First-principles data

compound, symmetry, method, result
hexagonal CsLa2Te3, P-6m2, BEEF-vdW, ΔEf -1.5 eV atom⁻¹
monoclinic RbB2F7, C2, r2SCAN, high-frequency dielectric constant ε∞ 1.83
monoclinic AgCrGeS4, Pm, r2SCAN, theoretical density 4.20 g/cc; decomposition energy (negative if stable) 59 meV per atom; energy of cohesion 3.69 eV atom⁻¹
TiZn7, Fm-3m, r2SCAN, volume per atom 15 Å³ per atom
rhombohedral LiPtH2, R-3m, r2SCAN, volume per atom 9 Å³ per atom
monoclinic Sr(N3)2, C2/m, r2SCAN, volume per atom 15 Å³ per atom
orthorhombic Ta3H2S6, Cmcm, optB86b-vdW, volume per atom 16 Å³ per atom
tetragonal AcCu2Al2, I4/mmm, r2SCAN, ΔEf -0.4 eV atom⁻¹